Simulation summary

Compound, Space group, System, Theory, Remark, Result
(010) AgCu₃Au₄Sn₄ surface, C2/m, 19.6 Å film, HISS, "doubtful: the k-mesh, or the interpolation on it, may be too coarse", N(E) within ~0.2 eV of EF 0.360 states/eV per atom
(110) Ti₃Ni₂ surface, P4/mmm, 4.2 Å film, r²SCAN, -, theoretical bandgap energy 0.0 eV
Ta3Nb2TiC6, P-1, "Si substituting for C (next to 2 Nb, 3 Ta and 1 Ti), 1 in 12", r2SCAN+SOC, doubtful: it includes the strain energy of another functional's geometry, ΔE_sub 3.7 eV
(100) CaRuB surface, P4/nmm, 9.9 Å film, mBEEF, doubtful: it includes the strain energy of another functional's geometry, specific surface energy 1.4 J m-2
NaCrF₆, Fm-3m, -, r²SCAN, -, cell length a 8.065 Å; crystal density 2.393 g/cm³; mean NN distance 1.828 Å; minimum interatomic distance 1.766 Å
RbMg₄Sb₃, R-3m, "substitutional Bi impurity at the Mg site (4-fold site), 1 in 16", MS0, -, ΔE_sub 1.9 eV
In₄P₃As, Pmm2, -, r²SCAN, -, cell length a 4.211 Å; unit-cell edge length b 8.424 Å; cell length c 5.956 Å
(001) PtSbAs surface, P2₁3, 12.4 Å film, revTPSS, doubtful: the gap is so narrow that the bands may be crossed or inverted, theoretical Eg (direct) 0.060 eV
CdI2-type SiS₂, -, -, HISS, -, CBM effective mass 0.38 m0
(11-20) MgAcReO₆ surface, P312, 5.2 Å film, TASK, -, EA 4.2 eV
(010) V₂Ti₂O₇ surface, P-1, 5.0 Å film, HSEsol, -, ionisation energy 6.3 eV
(100) EuIn₄ surface, C2/m, 11.1 Å film, MACE-MPA-0 (machine-learned potential), -, specific surface energy 0.5 J m-2
MnPdNiGa, I-4m2, "Si substituting for Ga, 20% Si", HSE06, doubtful: it relaxed to a cell whose proportions differ from the given one's by over 8%, N(E) within ~0.4 eV of EF 0.253 states/eV per atom; spin polarization ratio near the Fermi energy -0.02 %; net spin magnetization integrated over the cell 25.12 μ_B; largest single-site spin moment (m_max) 4.263 μ_B
ScAuAg, -, "(110) slab, about 7 Å thick, with Cd for the outermost Ag", AM05, -, N(E) within ~0.2 eV of EF 0.509 states/eV per atom
(11-20) In₂Ga₂N₃As surface, P3m1, 8.9 Å film, SevenNet-0 (machine-learned potential), -, specific surface energy 0.4 J m-2
(010) La₂Ni₂Ga surface, C2/c, 5.5 Å film, HSEsol, doubtful: it includes the strain energy of another functional's geometry, specific surface energy 1.0 J m-2
(110) SrHN surface, I4mm, 10.6 Å film, r²SCAN, -, theoretical bandgap energy 1.3 eV
Y₈P₃S₄, C2/m, "neutral missing P atom (site 1 of 2), 30-atom cell, from the pure elements", PBEsol, -, E_form 3.8 eV
Y₂Rh₃PdIn₂, P3m1, "neutral Pd antisite on the Y site (next to 6 In, 1 Pd and 7 Rh), 32-atom cell, from the pure elements", r2SCAN+SOC, -, E_form 2.6 eV
InGa₃NAs₃, Pm, "neutral missing Ga atom (next to 4 As), 32-atom cell", HSEsol, -, N(E) within ~0.4 eV of EF 0.089 states/eV per atom
Cu4MnTe4, I-42m, "Fe substituting for Mn, 1 in 4", r²SCAN, -, cell length a 5.924 Å; cell length c 11.97 Å; average bond length at the dopant site (10 nearest neighbors) 2.800 Å; relative variation of the volume per atom -0.237 %
Cu₃Ru₃Nb₂, P-3m1, -, PET-OMat-S (machine-learned potential), -, elastic stiffness coefficient c44 62.55 GPa; largest normal-mode wavenumber at the simulation cell's Brillouin-zone center 258.8 1/cm; ν_VRH 0.329; polycrystalline P-wave velocity 5.379 km/s; polycrystalline transverse sound velocity 2.716 km/s; ΘD (elastic) 372.3 K
In₄GaNAs₄, I-4, "neutral In antisite on the As site, 30-atom cell, from the pure elements", MS0, doubtful: it includes the strain energy of another functional's geometry, E_form 2.3 eV
MgY2Ga2, P4/mbm, -, PBEsol, -, average volume per atom 23 Å³/atom
(10-10) InSbSe₂ surface, R-3m, 4.8 Å film, PBEsol, -, specific surface energy 0.3 J m-2
PtIn4Ga, P4/mmm, -, HISS, -, theoretical bandgap energy 0.0 eV
Ti₅Ni₆Al, Immm, -, r²SCAN, -, formation energy -0.4 eV per atom
CuAg₆Pd₅Sn₄, Fmm2, -, PBEsol, -, N(E) within ~0.4 eV of EF 0.367 states/eV per atom; enthalpy of mixing ΔH_mix from the Pmm2 end members Cu₃Ag₃Sn₂ and Ag₃Pd₃Sn₂ -13.03 meV/atom
Nb₃SiN, Cmcm, -, MACE-MPA-0 (machine-learned potential), -, GH 97.94 GPa; E_Hill 258.1 GPa; ν_VRH 0.317; polycrystalline P-wave velocity 6.945 km/s; polycrystalline transverse sound velocity 3.593 km/s; ΘD (elastic) 496.3 K
Y₆GeP₂Se₃, P-1, "neutral interstitial Se, 36-atom cell, from the pure elements", BEEF-vdW, doubtful: it includes the strain energy of another functional's geometry, E_form 2.5 eV
Sn₃Si₅, P3m1, "substitutional Al impurity at the Sn site (next to 3 Si and 1 Sn), 8.33% Al", LAK, -, N(E) within ~0.4 eV of EF 0.111 states/eV per atom
TaRu₃Si₂, P4/mmm, -, PBEsol, -, elastic stiffness coefficient c33 413.4 GPa; elastic stiffness coefficient c44 89.95 GPa; ν_VRH 0.332; polycrystalline P-wave velocity 6.085 km/s; polycrystalline transverse sound velocity 3.050 km/s; ΘD (elastic) 429.8 K